DFT results

| formula | system | method | remark | stable charge with the Fermi level at the VBM of Si0.5Ge0.5 [e] | stable charge with the Fermi level at the CBM of Si0.5Ge0.5 [e] |
|---|---|---|---|---|---|
| Si vacancy near the interface of pseudomorphic Si₀.₅Ge₀.₅ on Si(001) | 0.7 Å into the Si from interface 1, at a site bonded to 1 Ge + 3 Si | HISS | one site in one model; shallow levels aren't counted; the defect moves or rebonds away from this site | -1 | -2 |
| a Si dangling bond (backed by one Ge, one O and one Si) near the interface of SiO2 on Si0.5Ge0.5(001) strained to Si | 0.7 Å into the Si0.5Ge0.5 from interface 2 | HISS | one site in one model; shallow levels aren't counted | 1 | 0.00 |